the transition state of the gas-phase ligand exchange Cu(acac)2 + Al(C2H5)3 → Cu(C2H5)(acac) + Al(C2H5)2(acac), doublet path, step 1 of 2; acac: acetylacetonate / ωB97X-D3(BJ) / net spin population on the first reactant's atoms: 0.87
intermediate in the gas-phase ligand-exchange reaction Ni(CH₃)Cl + Al(CH₃)₃ → Ni(CH₃)₂ + Al(CH₃)₂Cl, triplet, both the breaking and the forming bonds present / ωB97X-D3(BJ) / net spin population on the first reactant's atoms: 1.83
transition structure for forming HfF₃ and SiCl₃F from HfF₄ and SiCl₃ by gas-phase abstraction, on the doublet potential energy surface / ωB97X-D3(BJ) / net spin population on the first reactant's atoms: 0.09